Calculated properties

According to LDA, the (0001) surface plane of rhombohedral Ni3Se2 (R32) (film thickness 14.2 Å) has a work function of 5.27 eV.
According to HSE06, Zn5HgSe4Te2 (P31m) (remark: doubtful: it includes the strain energy of another functional's geometry) has an energy of mixing from Hg3Se2Te and Zn3Se2Te in the P31m structure of 4.859 meV/atom.